Computed values

When a sheet of Al3BN4 is calculated with DFT (PBEsol), the average two-dimensional elastic modulus E_2D is 135.4 N/m. When a sheet of Hf2ZrSe4S2 is calculated with DFT (r2SCAN), the average two-dimensional elastic modulus E_2D is 74.52 N/m. When a sheet of Si7C is calculated with DFT (PBE), the average two-dimensional elastic modulus E_2D is 84.70 N/m. We ran DFT (r2SCAN) on a 2D slab of Al4TeSeS2 and found that its average two-dimensional elastic modulus E_2D is 76.74 N/m. When a 2D slab of AlBN2 is calculated with PBE+D3, the average two-dimensional elastic modulus E_2D is 150.4 N/m. We ran DFT (PBE) on a 2D slab of aluminum gallium selenide (Al5GaSe6) and found that its average two-dimensional elastic modulus E_2D is 67.40 N/m. When a sheet of Sn2Ge2P2IBr is calculated with MACE-MPA-0 (machine-learned potential) (remark: doubtful: it relaxed to a cell whose proportions differ from the given one's by over 8%), the average two-dimensional elastic modulus E_2D is 27.98 N/m and the mixing energy relative to isostructural SnGePI and SnGePBr sheets is 0.836 meV per atom. When a 2D slab of Ba3SrF4I4 is calculated with DFT (PBEsol), the average two-dimensional elastic modulus E_2D is 40.36 N/m.